| Formula | Symmetry | Case | Theory | Remark | Result |
|---|---|---|---|---|---|
| TiN (titanium(III) nitride) | Fm-3m | periodically ordered alloy containing 1 P_N per 8 N lattice sites, neutral Ti8N7P cell of symmetry Fm-3m, in tension along [100], other stresses relaxed | r²SCAN | - | lateral strain in the [010] direction at 1% elongation -0.2 %; lateral strain in the [010] direction at 2.5% elongation -0.4 %; lateral strain in the [010] direction at 5% elongation -0.8 %; lateral strain in the [010] direction at 7.5% elongation -1.2 %; lateral strain in the [010] direction at 10% elongation -1.5 %; lateral strain in the [010] direction at 12.5% elongation -1.8 % |
| cubic ScAl | Pm-3m | Mo_Sc defect | optB86b-vdW on r²SCAN geometries | not checked against measurements | solution energy of Mo relative to bulk Mo and bulk Sc 1.76 eV |
| single adatom of V on a one-layer-thick MoSe2 sheet | - | - | transition-state theory on r²SCAN+rVV10 | this method missed its lab check on barriers | single-path hopping rate in the most favorable direction at 25 °C 4100 s⁻¹; single-path hopping rate in the most favorable direction at 100 °C 310000 s⁻¹; single-path hopping rate in the most favorable direction at 250 °C 4.2e+07 s⁻¹; single-path hopping rate in the most favorable direction at 400 °C 6.5e+08 s⁻¹ |
| InP (indium monophosphide) | - | P_In–Be_In pair, charge 0, Cs symmetry, local vibrational mode: the 3rd highest of 13 found about its light atoms | HSE06 at r²SCAN's lattice | further local modes may be missing | harmonic vibrational frequency (64-site supercell, single k-point) 407 1/cm |